With rev-vdW-DF2, we obtain for solid Ga(C13H35N3Si3)Cl (C13H35N3Si3 has SMILES C[Si](C)(C)[N-]CCN(CC[N-][Si](C)(C)C)[Si](C)(C)C) (molecular crystal, P21/c symmetry, primitive-cell Z = 4, hypothetical structure with the Al analogue as template) an average Ga-Cl bond distance of 2.228 angstrom, an average Ga-N bond distance of 1.953 angstrom, a minimum intermolecular Cl–H distance of 2.71 angstrom, a closest intermolecular H···H contact of 2.15 angstrom and a minimum intermolecular Si–H distance of 3.17 angstrom.